Calculations on the band of the O-H stretch of weakly hydrogen-bonded OH bonded to Si (the higher in wavenumber of 2 such; one mode per cell) at the reacting site before the step O-SiMe3* + Sn(NMe2)4 → O-Sn(NMe2)3* + SiMe3(NMe2) (earlier: SiMe3(NMe2) binds at O-H and loses NMe2 as HNMe2) on α-cristobalite SiO2(101) with 4.9 single silanols per nm² (1.6 nm² cell) with rev-vdW-DF2 (remark: such values missed their lab check in r2SCAN+rVV10) yield a wave number (harmonic) of 3619 cm^-1.